{"compound": "Si on C's site near the interface of SiO2 on 4H-SiC(11-20)", "system": "0.5 Å into the 4H-SiC from interface 1, at a site bonded to 4 Si", "method": "HSE06", "remark": "one site in one model; this method missed its lab check", "transition level above valence band of 4H-SiC (+2/0) [eV]": 0.85, "transition level below conduction band of 4H-SiC (+2/0) [eV]": 2.28, "transition level above valence band of amorphous SiO2 (+2/0) [eV]": 3.26, "transition level below conduction band of amorphous SiO2 (+2/0) [eV]": 4.22}